InSiTe3 (P-31m), -0.5% biaxial strain in the (0001) plane / HSE06+D3 / theoretical band gap: 1.04 eV
BaAu2Ge (No. 194), on the lattice of BaNi2Ge / HSE06 hybrid DFT / theoretical band gap: 0.00 eV